Compound & Symmetry & Theory & ΔE_g at 1% in-plane tensile strain [meV] \\
\hline
zinc-blende GeSi & F-43m & r2SCAN+rVV10 & -174 \\
CaSrS2 & I4_1/amd & DFT-r2SCAN & 33 \\